DFT results

A Ga atom (bonded to 4 O; 3.72 Å from the defect) at an O vacancy (charge 0; the missing O was bonded to 3 Ga; nearest metals Ga at 1.4 Å, Ga at 1.5 Å, Ga at 2.8 Å, Ga at 3.4 Å and Ga at 3.6 Å) in amorphous gallium-zinc oxide (2:1 Ga:Zn) was studied in HSE06 on r2SCAN geometries (remark: such values missed their lab check; a learned potential made the glass; includes a lasting rearrangement of the glass), where its quadrupole interaction constant C_Q of the ⁷¹Ga nucleus equals 15.2 MHz. A Ga atom (with a share of the trapped electrons; neighbours O at 1.89, 1.90 and 2.03 Å; nearest metal In at 2.62 Å; 2.48 Å from the defect) at interstitial H (charge -1; as a hydroxyl; nearest metals Ga at 2.5 Å, Ga at 2.5 Å, Ga at 2.6 Å, Ga at 2.6 Å and Ga at 3.0 Å) in amorphous indium-gallium oxide (1:5 In:Ga) was studied in LAK on r2SCAN geometries (remark: such values missed their lab check; a learned potential made the glass; metals trap two of the electrons, and in HSE06 such forms are almost never as stable as charge +1), where its quadrupole interaction constant C_Q of the ⁷¹Ga nucleus equals 26.2 MHz and its asymmetry parameter of the nuclear quadrupole interaction equals 0.89. Within r²SCAN, a Ga atom (bonded to 5 O at 1.84 to 2.04 Å) in amorphous In-Ga-Zn oxide (In:Ga:Zn = 1:2:1) (defect-free, quenched sample 5) (remark: such values missed their lab check; a learned potential made the glass) is found to have a quadrupole interaction constant C_Q of the ⁷¹Ga nucleus of -15.7 MHz and an asymmetry parameter of the nuclear quadrupole interaction of 0.23. Within HSE06 on r2SCAN geometries, a Ga atom (bonded to 6 O; to 5 O without the defect; 2.54 Å from the defect) at interstitial H (charge +1; as a hydroxyl; nearest metals Ga at 2.5 Å, Zn at 2.6 Å, Zn at 2.8 Å, In at 2.9 Å and In at 2.9 Å) in amorphous In-Ga-Zn oxide (In:Ga:Zn = 2:3:1) (remark: such values missed their lab check; a learned potential made the glass) is found to have a quadrupole interaction constant C_Q of the ⁷¹Ga nucleus of -24.2 MHz. A Ga atom (bonded to 4 O; 3.68 Å from the defect) at an O vacancy (charge 0; the missing O was bonded to 1 In and 2 Ga; nearest metals Ga at 1.6 Å, In at 1.7 Å, Ga at 1.9 Å, Ga at 3.0 Å and Ga at 3.4 Å) in amorphous In-Ga oxide (In:Ga = 1:2) was studied in HSE06 on r2SCAN geometries (remark: such values missed their lab check; a learned potential made the glass), where its quadrupole interaction constant C_Q of the ⁷¹Ga nucleus equals 21.7 MHz. Within r²SCAN, a Ga atom (bonded to 4 O; 3.54 Å from the defect) at an O vacancy (charge 0; the missing O was bonded to 1 Ga and 2 Zn; nearest metals Ga at 1.4 Å, Zn at 1.5 Å, Zn at 2.1 Å, Zn at 3.1 Å and In at 3.5 Å) in amorphous In-Ga-Zn oxide (In:Ga:Zn = 2:1:3) (remark: such values missed their lab check; a learned potential made the glass) is found to have a quadrupole interaction constant C_Q of the ⁷¹Ga nucleus of 7.0 MHz and an asymmetry parameter of the nuclear quadrupole interaction of 0.58. Within LAK on r2SCAN geometries, a Ga atom (with a share of the trapped electrons; neighbours O at 1.86, 1.88 and 2.12 Å; nearest metal Ga at 2.37 Å; 1.75 Å from the defect) at an O vacancy with one H 3.0 Å away (charge -1; as H on metal; the missing O was bonded to 3 Ga; the metals nearest to the vacant site are Ga at 1.0 Å, Ga at 1.8 Å, Ga at 2.5 Å, Ga at 3.0 Å and Ga at 3.2 Å) in Ga2O3 (amorphous) (remark: such values missed their lab check; a learned potential made the glass; metals trap two of the electrons; includes a lasting rearrangement of the glass) is found to have a quadrupole interaction constant C_Q of the ⁷¹Ga nucleus of -35.2 MHz and an asymmetry parameter of the nuclear quadrupole interaction of 0.85. A Ga atom (bonded to 4 O; 3.79 Å from the defect) at an O vacancy holding two H (charge +2; as one H on metal and a hydroxyl; the missing O was bonded to 2 Ga and 1 Zn; nearest metals Ga at 1.9 Å, Ga at 2.2 Å, Zn at 2.6 Å, Ga at 3.0 Å and Ga at 3.6 Å) in a-InGaZnO (In:Ga:Zn = 1:4:1) was studied in LAK on r2SCAN geometries (remark: such values missed their lab check; a learned potential made the glass), where its quadrupole interaction constant C_Q of the ⁷¹Ga nucleus equals -19.5 MHz. Within r²SCAN, a Ga atom (bonded to 4 O; 3.80 Å from the defect) at an O vacancy holding one H (charge +1; as H on metal; the missing O was bonded to 3 Ga; nearest metals Ga at 1.6 Å, Ga at 1.9 Å, Ga at 3.0 Å, Ga at 3.2 Å and Ga at 3.6 Å) in amorphous gallium-zinc oxide (5:1 Ga:Zn) (remark: such values missed their lab check; a learned potential made the glass; includes a lasting rearrangement of the glass) is found to have a quadrupole interaction constant C_Q of the ⁷¹Ga nucleus of -17.6 MHz and an asymmetry parameter of the nuclear quadrupole interaction of 0.56. Within r²SCAN, a Ga atom (bonded to 4 O at 1.83 to 1.92 Å) in a-InGaZnO (In:Ga:Zn = 3:2:1) (defect-free, quenched sample 8) (remark: such values missed their lab check; a learned potential made the glass) is found to have a quadrupole interaction constant C_Q of the ⁷¹Ga nucleus of 19.0 MHz and an asymmetry parameter of the nuclear quadrupole interaction of 0.76. A Ga atom (bonded to 4 O at 1.81 to 1.93 Å) in a-InGaZnO (In:Ga:Zn = 2:1:1) (defect-free, quenched sample 8) was studied in HSE06 on r2SCAN geometries (remark: such values missed their lab check; a learned potential made the glass), where its quadrupole interaction constant C_Q of the ⁷¹Ga nucleus equals 18.6 MHz. Within r²SCAN, a Ga atom (bonded to 4 O at 1.81 to 1.87 Å) in a-InGaZnO (In:Ga:Zn = 1:1:2) (defect-free, quenched sample 7) (remark: such values missed their lab check; a learned potential made the glass) is found to have a quadrupole interaction constant C_Q of the ⁷¹Ga nucleus of 18.9 MHz and an asymmetry parameter of the nuclear quadrupole interaction of 0.42. A Ga atom (bonded to 5 O at 1.86 to 1.99 Å) in amorphous gallium-zinc oxide (1:1 Ga:Zn) (defect-free, quenched sample 8) was studied in HSE06 on r2SCAN geometries (remark: such values missed their lab check; a learned potential made the glass), where its quadrupole interaction constant C_Q of the ⁷¹Ga nucleus equals 11.5 MHz. Within LAK on r2SCAN geometries, a Ga atom (bonded to 5 O; 3.27 Å from the defect) at an O vacancy holding two H (charge 0; as two H on metals; the missing O was bonded to 2 In and 2 Ga; nearest metals Ga at 2.2 Å, Ga at 2.2 Å, In at 2.3 Å, In at 2.8 Å and In at 3.4 Å) in amorphous indium-gallium oxide (1:1 In:Ga) (remark: such values missed their lab check; a learned potential made the glass) is found to have a quadrupole interaction constant C_Q of the ⁷¹Ga nucleus of 7.7 MHz. Within LAK on r2SCAN geometries, a Ga atom (bonded to 4 O; to 6 O without the defect; 2.49 Å from the defect) at an O vacancy holding one H (charge +1; as H on metal; the missing O was bonded to 3 In and 1 Ga; nearest metals In at 2.0 Å, In at 2.4 Å, Ga at 2.5 Å, In at 2.6 Å and In at 2.8 Å) in amorphous In-Ga oxide (In:Ga = 3:1) (remark: such values missed their lab check; a learned potential made the glass; includes a lasting rearrangement of the glass) is found to have a quadrupole interaction constant C_Q of the ⁷¹Ga nucleus of 27.7 MHz.